Calculated properties

With r²SCAN, we obtain for an O atom (bonded to 2 In and 2 Zn; 3.58 Å from the defect) at interstitial H (charge +1; as a hydroxyl; nearest metals In at 2.4 Å, Zn at 2.5 Å, Zn at 2.6 Å, In at 2.6 Å and In at 2.6 Å) in amorphous 3:1:1 indium-gallium-zinc oxide (remark: not checked against measurements; a learned potential made the glass; without the cell's charged background, about 0.2 eV higher per unit of positive charge; with the core hole its sign may differ) a ΔE_B(O 1s, initial state) with respect to the pristine-film O average of 0.00 eV and an initial-state ΔBE(O 1s) vs. the same atom without the defect of 0.25 eV. With r²SCAN, we obtain for the point defect Cl_i in Ni3Si in Pm-3m, no. 221 (most stable position, Cl coordination: 6 Ni) a Bader charge on Cl of -0.62 e and a volume of the Cl atom's Bader basin of 11.8 Å^3. Calculations on gaseous CH2OH (name: hydroxymethyl radical) with G0W0@ωB97X-D3(BJ)//ωB97X-D3(BJ) (remark: not checked against measurements) yield a BE of occupied level 1 (levels counted from the highest, degeneracies grouped) of 8.1 eV, a BE of occupied level 2 (levels counted from the highest, degeneracies grouped) of 13.1 eV, a BE of occupied level 3 (levels counted from the highest, degeneracies grouped) of 13.5 eV, a BE of occupied level 4 (levels counted from the highest, degeneracies grouped) of 14.6 eV, a BE of occupied level 5 (levels counted from the highest, degeneracies grouped) of 15.9 eV and a BE of occupied level 6 (levels counted from the highest, degeneracies grouped) of 16.2 eV. Calculations on Y-substituted tetragonal HfO2 (P42/nmc) at 12.5% of cation sites with compensating vacancies at 3.12% of O sites, in a clustered configuration with the dopants on neighbouring sites (Hf28Y4O62 supercell, cell shape and volume relaxed to zero stress) with HSE06 on r2SCAN+rVV10 geometries (remark: not checked against measurements) yield a calculated VBM–CBM gap (counting any defect levels) of 5.99 eV. With harmonic transition-state theory on optB88-vdW//rev-vdW-DF2, we obtain for the surface reaction cyclo[CH2CH2CH2CH2CH2CH](ads) → cyclo[CH2CH2CH2CH2CHCH](ads) + H(ads) on Ir(100) (remark: the same calculation in rev-vdW-DF2 missed its lab check on barriers) a log10 k_fwd (s⁻¹) at 200 °C of 9.0, a log10 k_fwd (s⁻¹) at 300 °C of 9.7, a log10 k_fwd (s⁻¹) at 400 °C of 10.2 and a log10 of the site-normalized backward rate constant in s⁻¹ at unit coverages, 300 °C of 4.6. With r2SCAN+rVV10//rev-vdW-DF2, we obtain for *Al(CH3)3Cl + *NiCl → *Al(CH3)2Cl + *Ni(CH3)Cl on Al-terminated NiAl(100) (remark: the same calculation in rev-vdW-DF2 missed its lab check; a bond is so stretched that an adsorbate may be little more than its pieces; the saddle has no imaginary mode on a rigid slab; close to its periodic image, so may depend on the cell's size) a barrier height from the separately adsorbed reactants of 0.65 eV. Calculations on a Ga atom (bonded to 4 O; 2.31 Å from the defect) at interstitial H (charge +1; as a hydroxyl; nearest metals Ga at 2.3 Å, Zn at 2.3 Å, Ga at 2.4 Å, Ga at 2.5 Å and In at 2.8 Å) in amorphous 1:4:1 indium-gallium-zinc oxide with r²SCAN (remark: not checked against measurements; a learned potential made the glass; without the cell's charged background, about 0.2 eV higher per unit of positive charge; with the core hole its sign may differ) yield a ΔE_B(Ga 1s, initial state) with respect to the pristine-film Ga average of -0.15 eV and an initial-state ΔBE(Ga 1s) vs. the same atom without the defect of 0.31 eV. Calculations on the gas-phase oxygen transfer NbHCp2 + N2O → NbH(O)Cp2 + N2 with ωB97X-D3(BJ) yield an activation entropy ΔS‡ at 298 K and 1 bar for the singlet pathway from isolated reactants of -166.4 J/(mol K) and a ΔE_ZPE (singlet TS minus separated reactants) of 3.5 kJ mol⁻¹.